## PtSi (space group Pnma), free-standing 1.45 nm thick (010) film, 8 atomic layers, 300 K, current along [100]
PBEsol + non-self-consistent spin-orbit coupling on rescaled r2SCAN geometries results
remark: not checked against measurements
ballistic conductance per unit width at E − E_F = -0.2 eV: 7.30 G₀/nm
ballistic conductance per unit width at E − E_F = -0.1 eV: 7.59 G₀/nm
ballistic conductance per unit width at E − E_F = +0.1 eV: 7.58 G₀/nm
ballistic conductance per unit width at E − E_F = +0.2 eV: 7.12 G₀/nm

## beta-gallium oxide (space group C2/m), lithium-vacancy pair (Li_Ga–V_O), charge +2, spin 1, on the Ga site with 4 O at a mean 1.84 Å and the O site with 3 Ga at a mean 1.91 Å, about Cs symmetry, nucleus: O with 3 Ga at 1.86 to 2.02 Å, 2.5 Å from the atom with the most spin, mean of 2 alike
DD-PBE0 on HSE06 geometries results
isotropic hyperfine parameter a for ¹⁷O: -18.7 MHz
A_dip(¹⁷O) (A∥ = A_iso + 2A_dip): -13.0 MHz
electric quadrupole interaction constant eQV_zz/h of O-17: 2.87 MHz
local spin population from Voronoi analysis: 0.147 electrons

## pristine GaAs (110) facet, reacted H2O2 (split into H2O (on Ga) and O (on As and Ga)), coverage = 0.74/nm2
r2SCAN on r2SCAN+rVV10 geometries results
remark: other products may be lower
ΔE_vac relative to the adsorbate-free surface: -0.31 eV

## amorphous AlOF, ligand transfer F* + Si(CH3)3(NMe2) → NMe2* + SiF(CH3)3, which hands NMe2 to a top Al atom (originally bonded to 4 F and 2 O), 1.39 nm² cell
rev-vdW-DF2//r2SCAN+rVV10 results
remark: r2SCAN+rVV10 missed its lab check on barriers; a lower path may exist; one site of one small amorphous model; the starting site has a lower form
intrinsic activation energy (relative to the adsorbed reactant): 1.67 eV
saddle-point energy relative to the separated reactants: 1.08 eV
activation energy of the reverse reaction, measured from the adsorbed products: 2.42 eV
overall activation barrier including product desorption (maximum energy increase from any state to a subsequent one): 1.67 eV

## molybdenum (space group Im-3m), ordered alloy with La on 1 of 16 Mo sites, neutral Mo15La supercell, space group Pm-3m, uniaxial tension along [100], transverse stresses relaxed
RPBE results
true tensile stress σ at ε = 1%: 3.16 GPa
true tensile stress σ at ε = 2.5%: 7.55 GPa
true tensile stress σ at ε = 5%: 13.8 GPa
true tensile stress σ at ε = 7.5%: 18.4 GPa
true tensile stress σ at ε = 8.8%: 19.6 GPa
true tensile stress σ at ε = 10%: 20.1 GPa

## amorphous oxide of In and Ga in the atomic ratio 1:2, In atom (with a share of the trapped electrons; neighbours O at 2.10, 2.38 and 2.54 Å; nearest metal Ga at 3.04 Å; 2.52 Å from the defect) at an O vacancy holding one H (charge -1; as H on metal; the missing O was bonded to 1 In and 3 Ga; nearest metals Ga at 1.7 Å, Ga at 1.9 Å, Ga at 2.2 Å, In at 2.5 Å and Ga at 3.4 Å)
LAK on r2SCAN geometries results
remark: such values missed their lab check, which had only other elements; a learned potential made the glass; it may ionize in a larger cell; metals trap two of the electrons, and in HSE06 such forms are almost never as stable as charge +1
¹¹⁵In quadrupole coupling C_Q (eQV_zz/h): -398 MHz
η_Q: 0.34

## amorphous mixed oxide of indium, gallium and zinc in the atomic proportions 10:1:1, O atom (bonded to 3 In; 3.67 Å from the defect) at an O vacancy holding one H (charge -1; as H on metal; the missing O was bonded to 4 In; nearest metals In at 2.0 Å, In at 2.5 Å, In at 2.5 Å, Ga at 2.7 Å and In at 3.2 Å)
r²SCAN results
remark: such values missed their lab check; a learned potential made the glass; it may ionize in a larger cell; metals trap two of the electrons, and in HSE06 such forms are almost never as stable as charge +1; includes a lasting rearrangement of the glass
¹⁷O NMR quadrupolar coupling parameter C_Q: 4.24 MHz
η_Q: 0.36

## hydroxylated wurtzite ZnO(0001) surface with 5.6 OH per nm² in bridge sites, Mo atom (bonded to 6 F, and to O of the surface) of intact adsorbed MoF6, coverage = 0.92/nm2
r2SCAN+rVV10 results
remark: the slab has an unscreened polarization field; partly dissociated, with a bond stretched by over 18%; a bond of the surface opens
shortest Mo–F bond length: 1.86 Å
max. Mo-F bond distance: 2.18 Å
r(Mo_ads–O_surf): 1.71 Å
vertical distance above the highest heavy atom of the adsorbate-free surface: 1.7 Å

## rhombohedral LaAlO3 (space group R-3c), Hf on Al's site next to interstitial H, charge 0, atom: O with 1 Al at 1.85 Å, 1 Hf at 2.02 Å and 4 La at 2.55 to 3.00 Å, 2.0 Å from the defect
PBEsol ΔSCF on r2SCAN geometries results
remark: such values missed their lab check
O 1s core-electron binding energy shift (ΔCEBE) relative to the pristine lattice: 0.26 eV

## HF etching of the In-O bond of the In(OH)2(H2O)-OSn(OH)3 cluster (model of an In, Ga, Zn or Sn oxide, e.g. IGZO or ITO) in water, explicit solvation by 3 further H2O, 1 mol dm⁻³ etchant, mechanism in which the metal first coordinates the new ligand
B3LYP-D4/C-PCM results
remark: this method missed its lab check; the metal has fewer neighbors than in many solids, so may react far more easily than its film; the metal may hold too few waters; ωB97M-V's barriers on metals are below measured ones; forms with a further bridge, which can be much lower, were left out
increase in Gibbs energy at 25 °C across the pair of points setting the barrier in ωB97M-V: 41.1 kJ mol⁻¹

## otherwise clean AlN(11-20), reaction Cl* + H* → HCl(g) (recombinative desorption) at two bonded surface atoms (Al-Cl and N-H), 1.07 nm² cell
r2SCAN+rVV10 results
ZPE correction to the reaction energy, to the separated products: -0.14 eV

## h-boron nitride, boron on the nitrogen site, spin state with total moment 1 μB for defect charge -1 and 0 μB for defect charge -2
r²SCAN results
remark: this method missed its lab check
(-/2-) defect level above the top of the valence band: 4.08 eV
(-/2-) defect level below the bottom of the conduction band: 0.70 eV

## bixbyite indium oxide (space group Ia-3), gallium-silicon pair (Ga_In–Si_In), net charge +1, at the In lattice position having 6 O atoms 2.13 to 2.23 Å away
r²SCAN results
O Bader charge (one atom, 1.3 Å from the defect center): -1.49 e
O Bader charge (one atom, 1.5 Å from the defect center): -1.28 e
O Bader charge (one atom, 2.3 Å from the defect center): -1.50 e
O Bader charge (one atom, 2.5 Å from the defect center): -1.50 e
O Bader charge (one atom, 2.7 Å from the defect center): -1.29 e
O Bader charge (one atom, 2.8 Å from the defect center): -1.29 e

## OH-terminated α-cristobalite SiO2(101) with 4.9 single Si-OH groups per nm², band of the O-H stretch of weakly hydrogen-bonded OH bonded to Si (the lower in wavenumber of 2 such; one mode per cell) at the reacting site before the step O-SiMe3* + AlMe3 → O-AlMe2* + SiMe4 (earlier: SiMe3(NMe2) binds at O-H and loses NMe2 as HNMe2), 1.6 nm² per periodic cell
r2SCAN+rVV10 results
remark: not checked against measurements
IR intensity per cell from the dynamic dipole normal to the surface: 15 km/mol

## adsorbate-free Cu (110) facet, C atom (in C2H6N; bonded to 3 H and N; one of 2 alike) of the adsorbed product of the step SiMe3(NMe2) → SiMe3* + NMe2*, coverage = 0.93/nm2
r2SCAN+rVV10 results
remark: the product may have lower forms
C-H bond distance: 1.10 Å
C-N bond distance: 1.46 Å
vertical distance above the highest heavy atom of the adsorbate-free surface: 2.5 Å

## O-site-doped In2O3 (Ia-3) with [F]/([F] + [O]) = 1.04% (4.8×10²⁰ cm⁻³), non-SOC calculation, ordered array of neutral impurities, host at its undoped r2SCAN lattice constants
TASK on r2SCAN geometries results
remark: the same calculation in HSE06 missed its lab check
calculated doping-induced band gap change between the host-like band edges: -0.042 eV